{"formula": "scandium aluminum gallium nitride Sc3AlGa2N6", "sg": "#12", "xc": "GGA-PBEsol", "remark": "doubtful: it includes the strain energy of another functional's geometry", "ScGaN2–ScAlN2 mixing energy (R-3m endmembers as reference) [meV/atom]": 4.237}